{"compound": "hexagonal KSnP", "space_group": "P6_3mc, #186", "method": "PBE", "volume [Å³ per atom]": 30.6}